DFT results

The (100) face of TiBrCl in P4/nmm, No. 129 (6.9 Å film) was studied in hybrid DFT (HSE06), where its electron affinity equals 2.59 eV. The (100) face of ordered InP0.4As0.4Sb0.2 in Imm2, No. 44 (8.7 Å film) was studied in PBE+D3(BJ), where its electron affinity equals 3.89 eV. The (11-20) surface of KO3Br in R3m (14.8 Å film) was studied in r2SCAN+D3(BJ)-ATM, where its electron affinity equals 2.34 eV. Within WC, the (11-20) face of Ca2F3Cl in R3m, No. 160 (3.9 Å film) is found to have an electron affinity of 0.88 eV. The (100) face of α-CdSO4 (9.9 Å film) was studied in DFT-PBEsol, where its electron affinity equals 4.96 eV. A sheet of HfTiS4 was studied in hybrid DFT (HSE06), where its electron affinity equals 5.38 eV. The (10-10) face of hexagonal CdTe (12.1 Å film) was studied in PBE0@PBE, where its electron affinity equals 3.62 eV. In the lab, CdTe (F-43m) shows an electron affinity of 4.28 eV (p-type). The (010) face of VHfO4 in Pc, No. 7 (14.8 Å film) was studied in DFT-PBE, where its electron affinity equals 4.62 eV.